DFT results

Q: What does AM05 give for Zr2PtSi2 (Immm)?
A: The atomic volume is 16.6 Å^3/atom.

Q: What does r2SCAN+SOC give for Pd6In3Hf2Ga (Cmmm)?
A: The atomic volume is 17.3 Å^3/atom.

Task: estimate the DFT-PBEsol result for BeHgS3Zn (Imm2, #44).
Answer: atomic volume 19.2 Å^3/atom

Task: estimate the DFT-PBEsol result for MoNiCu (I4mm).
Answer: atomic volume 12.3 Å^3/atom

Q: What does DFT-PBEsol give for Ni8Sn (I4/mmm, #139)?
A: The atomic volume is 11.3 Å^3/atom.

Q: What does DFT (LDA) give for chalcopyrite As2GeMg?
A: The atomic volume is 24.1 Å^3/atom.

Q: What does r2SCAN+D3(BJ)-ATM+SOC give for AlPdSr2 (R3m, #160)?
A: The atomic volume is 34.0 Å^3/atom.

Task: estimate the DFT (LDA) result for MoNTi (P4/nmm, #129).
Answer: atomic volume 11.3 Å^3/atom

Task: estimate the r2SCAN+rVV10 result for TiSn2Se6 (C2/m).
Answer: atomic volume 25.2 Å^3/atom

Q: What does MACE-MPA-0 (machine-learned potential) give for CrMo3Ru2 (R-3m, #166)?
A: The atomic volume is 14.5 Å^3/atom.

Task: estimate the DFT-PBEsol result for MoN2 (P-6m2, #187) (-2% biaxial strain parallel to (0001)).
Answer: atomic volume 9.0 Å^3/atom

Task: estimate the MACE-MPA-0 (machine-learned potential) result for CaGa2Pt4Sr3 (C2, #5).
Answer: atomic volume 23.5 Å^3/atom

Q: What does DFT-r2SCAN give for Ag2CoSn (P63/mmc, #194) (remark: doubtful)?
A: The atomic volume is 17.8 Å^3/atom.

Task: estimate the HSE06+D3(BJ) result for GeSbSe3 (R-3) (-0.5% uniaxial strain along [1-100]).
Answer: atomic volume 25.2 Å^3/atom

Task: estimate the PET-OMat-S (machine-learned potential) result for Ag2BaSi2 (I4/mmm, #139) (-2% biaxial strain parallel to (110)).
Answer: atomic volume 21.6 Å^3/atom

Q: What does EAM (force field) give for AgCu (Pmmn, #59)?
A: The atomic volume is 14.9 Å^3/atom.

Q: What does rigid-ion Morse (force field) give for ordered Mg0.5Zn0.5O (R3m, #160) (pressurized to 5 GPa)?
A: The atomic volume is 11.5 Å^3/atom.

Task: estimate the DFT-PBEsol result for In3P2As (C222).
Answer: atomic volume 26.3 Å^3/atom

Task: estimate the SevenNet-0 (machine-learned potential) result for PtCu2Al (F-43m).
Answer: atomic volume 13.3 Å^3/atom

Task: estimate the DFT (LDA) result for Sr2GeS4 (P21/m).
Answer: atomic volume 23.7 Å^3/atom

Task: estimate the vdW-DF3-opt1 result for Sc2AgGa3 (Pmm2) (at 12 GPa).
Answer: atomic volume 15.8 Å^3/atom

Q: What does DFT-r2SCAN give for CuMg4Sc4Zn (Cmmm, #65)?
A: The atomic volume is 21.0 Å^3/atom.

Q: What does DFT-PBEsol give for Cu2MnNi (I4/mmm, #139)?
A: The atomic volume is 11.4 Å^3/atom.

Q: What does WC give for GePdZr (P-6m2, #187)?
A: The atomic volume is 16.9 Å^3/atom.